DFT results

Within PBEsol ΔSCF on r²SCAN+rVV10 geometries, a surface Hf atom (bonded to 6 O, and to O of the adsorbate; 3.0 Å below the adsorbate-free surface's top heavy atom) beside the adsorbed product of the step O-AlMe2* + H2O → O-AlMe(OH)* + CH4 (earlier: AlMe3 monomer binds at O-H and loses Me as CH4) on amorphous HfO₂ with 6.7 OH groups/nm² (surface coverage 0.84 nm⁻²) (remark: its lab check passed, but had no case like this; one small patch, and a learned potential made the glass; the product may have lower forms; less sure for a transition metal in a compound) is found to have a Hf 4f7/2 core-level shift with respect to the substrate line of 0.45 eV.